DFT results

A C atom (in C6H18HfN3OZn; bonded to 3 H and N; one of 6 alike) of the adsorbed product of the step Zn-O-H* + Hf(NMe2)4 → Zn-O-Hf(NMe2)3* + HNMe2 (earlier: ZnMe2 binds at O-H and loses Me as CH4, then H2O replaces the grafted group's Me with OH, releasing CH4) on (101)-oriented α-cristobalite SiO2 with a single-silanol surface concentration of 4.9 × 10¹⁴ cm⁻² (surface coverage 0.61 nm⁻²) was studied in HSE06 ΔSCF on r2SCAN+rVV10 geometries (remark: not checked against measurements; the product may have lower forms), where its carbon 1s core-electron binding-energy shift relative to C bonded to 3 H and N in gaseous Hf(NMe2)4, averaged over 8 such atoms equals 0.66 eV.